{"formula": "tetragonal ordered Ga0.5Al0.5Sb", "sg": "P-4m2, No. 115", "case": "In_Al defect, atomically ordered alloy", "xc": "HSE", "only stable charge [e]": 0.00}
{"formula": "cubic ordered In0.25Al0.75P", "sg": "P-43m, No. 215", "case": "K_i defect, atomically ordered alloy", "xc": "DD-RSH-CAM", "remark": "the carriers may be the host's own; a lower state may be missing; a further charge may be stable; this method missed its lab check", "only stable charge [e]": 1}